Simulation summary

Compound  Symmetry  Case  Theory  N acceptor level above the valence band maximum [eV]  Depth of the deepest CTL from the closest band edge [eV]
ZnInAl₂AsSe₄  P1  N replacing Se  r2SCAN+rVV10, against HSE06's band edges  0.43  0.43